Computed values

the gas-phase reaction CH3C(NH)NH2 → CH3CN + NH3 / transition-state theory on CCSD(T)//PBE0-D3(BJ) with Lindemann falloff (remark: the same calculation in ωB97M-V missed its lab check on main-group rates) / common logarithm of the gas-phase rate coefficient in s⁻¹ at 300 °C, N2 pressure 100 Pa: -11.0
O-site Cl in amorphous In-Zn mixed oxide ([In]:[Zn] = 1:5), O site, d(O–Zn) = 1.96, 1.98, 2.00 Å and d(O–In) = 2.23 Å in the defect-free cell / HSE06 (relaxed in HSE06) (remark: a learned potential made the glass; not checked against measurements; one site in one model; includes a lasting rearrangement of the glass) / trap depth Ec − Et (1-/1+): -1.57 eV
gaseous RhH3⁻, doublet, anion of: rhodium trihydride / ωB97X-D3(BJ) / harmonic vibrational wavenumber (mode 1 of 6, in increasing order): 296 cm-1 / harmonic vibrational wavenumber (mode 2 of 6, in increasing order): 666 cm-1 / harmonic vibrational wavenumber (mode 3 of 6, in increasing order): 687 cm-1 / harmonic vibrational wavenumber (mode 4 of 6, in increasing order): 1356 cm-1 / harmonic vibrational wavenumber (mode 5 of 6, in increasing order): 1704 cm-1 / harmonic vibrational wavenumber (mode 6 of 6, in increasing order): 2147 cm-1
HfO2 (amorphous, 6.7 surface OH per nm²), Br atom (bonded to Hf, and to Hf of the surface) of intact adsorbed HfBr4, areal coverage of 0.84 per square nanometer / HSE06 ΔSCF on r2SCAN+rVV10 geometries (remark: its lab check passed, but had no case like this; one small patch, and a learned potential made the glass) / Br 3d5/2 XPS peak position on a binding-energy scale zeroed at the adsorbate-free surface's vacuum level and calibrated with one measured line: 73.36 eV